First-principles data

compound	space group	case	functional	remark	result	lab value
B2 magnesium oxide	-	-	G0W0 from r²SCAN	-	theoretical G0W0 band gap 5.59 eV	MgO (rocksalt, Fm-3m): band gap 7.67 eV (direct)
ordered Mg$_{0.25}$Cd$_{0.75}$CO$_{3}$	R$\bar{3}$	-	r²SCAN+rVV10	-	formation energy from the elements -1.73 eV/atom	-
WMo$_{2}$NiB$_{3}$ (tungsten molybdenum nickel boride)	Cmcm	(130) surface plane, non-spin-polarized	r2SCAN	-	E$_{surf}$ 3.08 J/m²	-
Hf3TiV8	Cm	(20-1) surface	the study of adsorption in HSE06 (starting from r²SCAN's structures)	-	HSE06 ΔE$_{ads}$(H) -1.04 eV	-
rutile SnO2	P42/mnm	As on Sn's site	a hydrogen-like model (on r²SCAN's band mass)	a hydrogen-like estimate	donor level below the CBM (HSE06) 0.03 eV; HSE06 ionization energy of the deepest defect level, measured from the nearer band edge 0.03 eV	-
Cr3Ni12Zn	P4/mmm	-	r2SCAN	-	formation energy from the elements 0.00 eV/atom	-
Hf$_{4}$N$_{3}$ (hafnium nitride)	R3m	-	r²SCAN, with faces that a learned potential relaxed and DFT didn't	-	E$_{form}$ of a 5 nm particle from MLFF-relaxed slabs not re-relaxed in DFT -1.396 eV/atom	-
SZO	Pnma	-	QSGW	-	theoretical electronic band gap 7.16 eV	-